Simulation summary

Task: estimate the PBEsol result for SrCa2S3 (space group P-3m1).
Answer: electron band mass 0.40 m_e

Task: estimate the r2SCAN result for KGeSb (space group R3m).
Answer: electron band mass 0.08 m_e

Q: What does PBEsol give for Na₂AlGaSe₄ (space group I4̄)?
A: The electron band mass is 0.21 m_e.

Q: What does r2SCAN give for Ti₃Mn₃IrRh₂Sn₃ (space group Imm2) (remark: doubtful: the gap is so narrow that the bands may be inverted)?
A: The electron band mass is 1.89 m_e.